non-crystalline SiOₓ of composition x = 1.75 (Si40O70 cell), one HF molecule, most stable site in a single supercell, center 2.74 Å from the nearest unperturbed host atom, shortest guest–host distance d(H–O) = 1.77 Å, static by r2SCAN+rVV10 (remark: the glass is a bond-switching model) -> net charge of the molecule from Bader analysis -0.04 e, molecular bond length 0.950 angstrom, largest single-atom displacement of the glass network 0.11 angstrom, glass strain energy 0.07 eV
vitreous MgAl2O4, one N2 molecule, most stable site in a single supercell, center 2.23 Å from the nearest unperturbed host atom, shortest guest–host distance d(N–O) = 2.39 Å, static by r2SCAN+rVV10 (remark: a learned potential made the glass; bonds of the glass change) -> net charge of the molecule from Bader analysis -0.21 e, molecular bond length 1.117 angstrom, largest single-atom displacement of the glass network 0.62 angstrom, glass strain energy 0.68 eV
borosilicate glass (Si30B8O72 model, Si:B = 15:4), one CO2 molecule, at one cell's bottleneck, in a ring of 6 Si, 2 B and 8 O atoms, centred 1.98 Å from the nearest atom of the undisturbed glass, closest contact C to O 2.32 Å, at the transition state by r2SCAN+rVV10 (remark: the glass is a bond-switching model) -> net charge of the molecule from Bader analysis -0.05 e, r_max (longest bond in the molecule) 1.170 angstrom, largest single-atom displacement of the glass network 0.58 angstrom, glass strain energy 0.54 eV
vitreous Nb2O5, one H2O molecule, at the saddle point of the hop through one cell's limiting aperture, centered 2.38 Å from the closest atom of the undeformed glass, nearest contact H–O 1.65 Å by r2SCAN+rVV10 (remark: a learned potential made the glass; bonds of the glass change; for the intact gas, which may also react with the glass; a lower path may be missing) -> net charge of the molecule from Bader analysis 0.00 e, r_max (longest bond in the molecule) 0.986 angstrom, largest single-atom displacement of the glass network 0.79 angstrom, glass strain energy 0.65 eV